| Crystal | Symmetry | System | Theory | Remark | N 1s core-level binding energy shift relative to substitutional N on the O site in charge state -1 [eV] | N 1s initial-state CLS vs. N_O (q = -1) [eV] | N 1s XPS shift due to final-state effects (referenced to nitrogen substituting for oxygen in the -1 charge state) [eV] |
|---|---|---|---|---|---|---|---|
| HfSiO4 | I41/amd | N on O's site next to Si on Hf's site, charge -1, atom: N with 2 Si at 1.67 to 1.71 Å and 1 Hf at 2.23 Å, part of the defect | r2SCAN ΔSCF | such values missed their lab check | 0.91 | 0.75 | 0.16 |